First-principles data

* HfRh6SiP3 (P-6): MS-B86bl density of states within about 0.4 eV of the Fermi level 0.440 states/eV per atom
* Al₂CaMgPt₂ (P-3m1, no. 164): MS2 (remark: doubtful) density of states within about 0.4 eV of the Fermi level 0.375 states/eV per atom
* CrIr₅ (P4/mmm, no. 123), (110) face, 7.6-Å-thick slab: r²SCAN surface energy 2.98 J/m2
* CsH₄PdRb (P-4n2, no. 118): SevenNet-l3i5 (machine-learned potential) transverse speed of sound in a polycrystal 1.072 km/s, elastic Debye temperature 124.6 K
* BaF₈Sn₂V (P-1, no. 2), (010) face, 5.5-Å-thick slab: HSE06 largest spin moment on one atom 2.276 μB
* MgPtSc (Pnma, no. 62), (001) face, 12.4-Å-thick slab: PBEsol surface energy 1.36 J/m2
* Ti4N4SO (Cm): PBEsol bulk modulus 63 GPa
* Fe₂IrZr₃ (P4/mmm, no. 123), (110) face, 6.8-Å-thick slab: HSE06 magnetic moment 0.57 μB/atom